Formula  Space group  System  Functional  Result  lab value
KNaO$_{6}$V$_{2}$  C2/c, #15  -  r²SCAN  ρ 2.91 g/cm^3; energy relative to competing phases -13 meV atom⁻¹; cohesive energy (E$_{coh}$) 5.37 eV atom⁻¹  -
FeHO$_{2}$  R3m, #160  -  r2SCAN+rVV10  ρ 3.99 g/cm^3; energy relative to competing phases 67 meV atom⁻¹; cohesive energy (E$_{coh}$) 4.66 eV atom⁻¹  FeHO2 (goethite (α), Pnma): density = 4.3 g/cm³
CaZn  Pm$\bar{3}$m, #221  -  GGA-PBE  ρ 3.51 g/cm^3; energy relative to competing phases 10 meV atom⁻¹; cohesive energy (E$_{coh}$) 1.75 eV atom⁻¹; density of states at the Fermi level 0.67 per eV per atom  CaZn (CrB type, Cmcm): density = 3.23 g/cm³ (X-ray density, X-ray diffraction)
CsAgBr2  Cmcm  -  r2SCAN+rVV10  ρ 5.03 g/cm^3; energy relative to competing phases -6 meV atom⁻¹; cohesive energy (E$_{coh}$) 2.98 eV atom⁻¹  -
FrO$_{6}$TaU  P2$_{1}$, #4  spin-restricted  r²SCAN  ρ 7.73 g/cm^3  -
HfNb3GaC3  P3m1  -  r²SCAN  ρ 8.90 g/cm^3; energy relative to competing phases -17 meV atom⁻¹; density of states at the Fermi level 0.09 per eV per atom  -
Cr$_{4}$N$_{5}$Nb  P$\bar{6}$m2, #187  -  r²SCAN  ρ 6.62 g/cm^3; energy relative to competing phases 44 meV atom⁻¹; cohesive energy (E$_{coh}$) 5.35 eV atom⁻¹  -
Ge$_{4}$KPtRb$_{2}$  Pmmn, #59  -  r2SCAN+rVV10  ρ 4.70 g/cm^3; cohesive energy (E$_{coh}$) 3.42 eV atom⁻¹; density of states at the Fermi level 0.173 per eV per atom  -
β-GaLiO$_{2}$  -  -  r²SCAN  ρ 4.21 g/cm^3; energy relative to competing phases -87 meV atom⁻¹; cohesive energy (E$_{coh}$) 4.74 eV atom⁻¹  density = 4.19 g/cm³ (orthorhombic, class 2mm)
BeF$_{4}$Mg  Cmcm, #63  -  r²SCAN  ρ 2.70 g/cm^3; cohesive energy (E$_{coh}$) 5.12 eV atom⁻¹  -
LiNbO3-type LiO$_{3}$Ta  -  -  r2SCAN+rVV10  ρ 7.53 g/cm^3; energy relative to competing phases -38 meV atom⁻¹; cohesive energy (E$_{coh}$) 6.68 eV atom⁻¹  density = 7.45 g/cm³ (3m, single crystal)
Al$_{2}$FNa$_{3}$O$_{4}$  R$\bar{3}$m, #166  -  r²SCAN  ρ 3.52 g/cm^3; energy relative to competing phases 48 meV atom⁻¹; cohesive energy (E$_{coh}$) 5.06 eV atom⁻¹  -